* amorphous phase of In-Ga-Zn-O with 10:1:1 cation stoichiometry, O atom (bonded to 2 In and 1 Ga; 2.90 Å from the defect) at an O vacancy (charge 0; the missing O was bonded to 2 In and 1 Ga; nearest metals Ga at 1.5 Å, In at 1.6 Å, In at 2.3 Å, In at 3.2 Å and In at 3.5 Å): LAK on r2SCAN geometries (remark: such values missed their lab check; a learned potential made the glass) quadrupole coupling C_Q of ¹⁷O 4.57 MHz
* one oxygen atom introduced into the amorphous W50Si20N30 structure, not ZPE-corrected, mean across cells: PBEsol on rescaled r2SCAN geometries (remark: not checked against measurements; a learned potential made the glass) solution energy at the most stable site (per atom, from triplet O2 gas) -3.20 eV
* Si(100)-(2×1), with one H on each dimer atom, gain peak (mostly the symmetric C-H stretch of CH3 bonded to N) in the infrared difference spectrum (after less before, reacting groups only, field normal to the surface, 20 cm-1 line width) of the step Si-H* + Hf(NEtMe)4 → Si-NEtMe* + HfH(NEtMe)3, 1.2 nm² cell: r2SCAN+rVV10 (remark: not checked against measurements; the product may have lower forms) infrared intensity gained (per cell, as that of one line of the same height) 19 km/mol
* MgO (Fm-3m), gallium-vacancy pair (GaMg–VMg), charge +2, spin 3/2, about C2v symmetry, nucleus: O with 5 Mg at 2.09 to 2.20 Å, 2.97 Å from the atom with the most spin, mean of 2 alike: DFT-HSE06 principal ¹⁷O hyperfine value (smallest in size) 10.6 MHz, principal ¹⁷O hyperfine value (middle in size) 12.8 MHz, principal ¹⁷O hyperfine value (largest in size) -66.3 MHz, core-polarization part of the isotropic ¹⁷O hyperfine coupling 23.4 MHz
* reaction in water in which HF and H3O⁺ jointly split the Ti–N bond of a TiF3-NHTi(OH)3 cluster mimicking an oxidized titanium nitride surface, 3 extra explicit H2O, [etchant] = 1 M (pre-associated), not the lowest path found, metal first coordinates the incoming group: PBE0-D3(BJ)/SMD//B3LYP-D4 (remark: this method missed its lab check; the metal has fewer neighbors than in many solids, so may react far more easily than its film; the metal may hold too few waters; ωB97M-V's barriers on metals are below measured ones; forms with a further bridge, which can be much lower, were left out) Gibbs energy barrier at 25 °C (largest rise from the reactants or any minimum reached first) 37.9 kJ/mol
* otherwise clean GaN(10-10) surface, reaction SiH3* → SiH2* + H* (decomposition of an adsorbed fragment; the group's H moves to a surface Ga atom that is three or more bonds from its site, and its Si atom bonds to a surface N atom that is two bonds from its site) at two bonded surface atoms (Ga-H and N-SiH3), 1.32 nm² slab cell: rev-vdW-DF2//r2SCAN+rVV10 (remark: not checked against measurements) reaction energy 0.61 eV, reaction energy (to the product, at the best site found) -0.51 eV
* GeS2 in non-crystalline form, reaction Ge-S + H2S → Ge-SH + H-S of one molecule with one Ge-S bond, one bond selected for low E_product, r = 2.42 Å, θ(Ge–S–Ge) = 89°, nearest neighbors of attacked Ge: 2 S, of leaving S: 2 Ge: PBE0-D3(BJ) on r2SCAN+rVV10 geometries (remark: a learned potential made the glass; leaves out any barrier to the bond's final parting) calculated gap of the cell at Γ (at the transition state) 3.12 eV
* zinc on the hafnium site near the interface of a-HfO2 on a-InGa3Zn2O8, site in the amorphous HfO2 film, 5.6 Å off interface 2, CN = 7 (O): HISS (remark: one site in one model; a metastable level in HSE06; includes a wider rearrangement of the stack; not converged with the cell's size; the same calculation in HSE06 missed its lab check) transition level above valence band of amorphous InGa3Zn2O8 (-1/-2) 1.56 eV
* O(2×2)/Ru(0001) surface with hcp-site O at 1/4 ML coverage, C atom (in C2H6In; bonded to 3 H and In; one of 2 alike) of the adsorbed product of the step InMe3 → InMe2* + Me*, coverage = 0.99/nm2: r2SCAN+rVV10 (remark: the product may have lower forms) bond length C-H 1.09 Å, bond length C-In 2.13 Å, height above the adsorbate-free surface's top heavy atom 2.7 Å
* GaN (P63mc) with Hg on 1.39% of the Ga sites (6.1×10²⁰ cm⁻³), periodic array of neutral dopants, at the undoped r2SCAN lattice, no spin-orbit coupling: DFT-r2SCAN (remark: not checked against measurements; its carriers are neither clearly free nor bound; the valence band edge is ill-defined) shift on doping of the lowest level into which the valence band edge splits (minority spin) -0.098 eV, spectral weight of the lowest level into which the valence band edge splits (minority spin) 53 %, shift on doping of the second-lowest level into which the valence band edge splits (minority spin) 0.232 eV, spectral weight of the second-lowest level into which the valence band edge splits (minority spin) 41 %
* polar o-phase (Pca21) HfO2 (111) film with 5 layers of metal ions and vacuum on both sides, P ∥ c, 1 × (O → 2 Cl) per face, 45 Å² cell: r2SCAN+rVV10 (remark: not checked against measurements; includes the effect of the field from its faces' net charge; it may have no barrier to the lower form; only metastable) energy above the lowest structure found for this film 6 meV per cation
* α-quartz SiO2(0001) surface with 9.7 geminal OH groups per nm², etch step (*O)SiF3 + HF(g) + MeOH(g) → *OH + CH3OH(g) + SiF4(g) (HF breaking the last Si-O back bond, with MeOH as the proton's relay; once the site has reacted with 1 HF), periodic slab with a lateral area of 1.44 nm²: HSE06-D3(BJ)//r2SCAN+rVV10 with a CCSD(T) cluster correction (remark: not checked against measurements) co-adsorption energy of both molecules before reaction (negative if bound) -1.24 eV, reaction energy (from the separated reactants to the separated products) -0.24 eV, reaction energy (from the separated reactants to the adsorbed products, before desorption) -0.76 eV, desorption energy of both gaseous products 0.52 eV
* Cu (Fm-3m), solute Bi on the (100) surface, Bi line density of one atom per 7.6 Å of ledge, unreconstructed vicinal (9 -1 1) face with ledges along [011] and terraces 11.4 Å across: DFT-PBEsol (remark: the same calculation in r2SCAN+rVV10 missed its lab check) binding energy to the step (from its best terrace site to its best step site, positive if it gathers at steps) 0.16 eV, change in the step energy per length (on moving the Bi from the terrace to the step) -22 meV/Å, log10 of the ratio of its best step site's occupancy to its best terrace site's (dilute Boltzmann estimate at 25 °C) 2.8, log10 of the ratio of its best step site's occupancy to its best terrace site's (dilute Boltzmann estimate at 200 °C) 1.7, log10 of the ratio of its best step site's occupancy to its best terrace site's (dilute Boltzmann estimate at 400 °C) 1.2
* a-InZnO (In:Zn = 2:1), O atom (bonded to 2 In and 1 Zn at 2.07 to 2.10 Å), sample 4, generated by quenching, no defect introduced: HSE06 on r2SCAN geometries (remark: such values missed their lab check; a learned potential made the glass; the sign means little, as η is near 1) quadrupole coupling C_Q of ¹⁷O 1.48 MHz
* ordered Mg0.5Zn0.5O (Pmc21), nitrogen replacing oxygen (NO), ordered alloy, substitution at a 2a site surrounded by 2 magnesium and 2 zinc atoms, on average 1.98 Å away: DFT-r2SCAN (remark: the spin is unsure) unpaired electrons (charge +3) 2, unpaired electrons (charge +1) 2, unpaired electrons (charge 0) 1, unpaired electrons (charge -1) 0.0, local moment on the N atom (charge +3, in its PAW sphere) 0.78 μB, local moment on the N atom (charge +1, in its PAW sphere) 0.82 μB
* gas-phase ligand-exchange reaction VCl4 + SiH2I2 → VCl3I + SiH2ClI: transition-state theory with Eckart tunneling on PW6B95-D3(BJ)//ωB97X-D3(BJ) (remark: not checked against measurements) log10 of the rate constant in cm³ molecule⁻¹ s⁻¹ (100 °C, high-pressure limit) -26.4, log10 of the rate constant in cm³ molecule⁻¹ s⁻¹ (200 °C, high-pressure limit) -24.0, log10 of the rate constant in cm³ molecule⁻¹ s⁻¹ (300 °C, high-pressure limit) -22.3, log10 of the rate constant in cm³ molecule⁻¹ s⁻¹ (400 °C, high-pressure limit) -21.2
* bare W(110) surface, ordered monolayer of the thiol C6HF5S (R-SH → RS* + ½ H2, R = pentafluorophenyl), molecules packed at 4.04 per nm², 2 to a cell: r2SCAN+rVV10 on rev-vdW-DF2 geometries (remark: not checked against measurements) reaction energy per molecule (from the uncoated surface and the gas, negative if favourable) -2.88 eV, work function of the uncoated surface 5.02 eV
* Ge dangling bond (backed by two Ge and one Si) with B in place of the Ge near the interface of SiO2 on relaxed Si0.25Ge0.75(001), located in Si0.25Ge0.75, interface 2 at a distance of 0.5 Å: DFT-HSE06 (remark: one site in one model; not checked against measurements) passivation reaction energy (negative if exothermic) exchanging atoms with α-rhombohedral B and Ge (Fermi level at mid-gap of Si0.25Ge0.75) 1.12 eV
* a-InZnO (In:Zn = 5:1), H atom (neighbours In at 1.74 Å (which has 5 O), In at 1.83 Å (5 O); nearest O at 2.52 and 2.60 Å) at interstitial H (charge -1; as H on metal; nearest metals In at 1.7 Å, In at 1.8 Å, In at 2.7 Å, Zn at 3.4 Å and Zn at 3.6 Å): HSE06 on r2SCAN geometries (remark: such values missed their lab check, which had only other elements; a learned potential made the glass; usually not the lowest form at this charge) quadrupole coupling C_Q of ²H 0.101 MHz, field-gradient asymmetry η 0.17
* rutile-phase GeO2 (space group P42/mnm) with 2.08% of the Ge atoms replaced by Ce (7.5×10²⁰ cm⁻³), periodic neutral dopants, r2SCAN lattice of the undoped material, dopant site symmetry mmm, SOC not included: LAK on r2SCAN geometries (remark: not checked against measurements; another form is close in energy, and other methods may prefer it) mean energy of the second-lowest Ce f level in the conduction band (above the valence band edge) 3.55 eV, bottom of the second-lowest Ce f level in the conduction band (above the valence band edge) 3.39 eV, top of the second-lowest Ce f level in the conduction band (above the valence band edge) 3.70 eV, filling of the second-lowest Ce f level in the conduction band 0.0 %, share on Ce of the second-lowest Ce f level in the conduction band 84 %
* AlSb (F-43m) with Se on 6.25% of the Sb sites (1.1×10²¹ cm⁻³), periodic array of neutral dopants, at the undoped r2SCAN+rVV10 lattice, no spin-orbit coupling: LAK on r2SCAN geometries (remark: not checked against measurements; the sampled k-points may miss some valleys) Fermi level above the conduction band edge (undoped host with as many electrons in jellium) 0.258 eV
* amorphous phase of In-Ga-Zn-O with 1:4:1 cation stoichiometry, O atom (bonded to 1 In, 1 Ga and 1 Zn; 3.58 Å from the defect) at interstitial H (charge -1; as a hydroxyl; nearest metals Ga at 2.5 Å, Zn at 2.5 Å, Ga at 2.5 Å, Ga at 2.5 Å and Ga at 2.7 Å): DFT-r2SCAN (remark: such values missed their lab check; a learned potential made the glass; metals trap two of the electrons, and in HSE06 such forms are almost never as stable as charge +1; includes a lasting rearrangement of the glass) quadrupole coupling C_Q of ¹⁷O 5.55 MHz, field-gradient asymmetry η 0.17
* pristine TiN(100), surface Ti atom (bonded to 5 N, and to Br of the adsorbate; 0.1 Å above the adsorbate-free surface's top heavy atom; one of 2 alike) beside reacted Br2 (split into 2 × Br (on Ti)), coverage = 0.86/nm2: r2SCAN on r2SCAN+rVV10 geometries (remark: other products may be lower) Bader charge of Ti (ground state) 1.91 e, Bader charge of Ti (with the core hole, counting its charge) 1.53 e
* the gas-phase dissociation BMe3(PMe3) → BMe3 + PMe3: r2SCAN-D4//ωB97X-D3(BJ) (remark: not checked against measurements) bond dissociation energy at 0 K 0.75 eV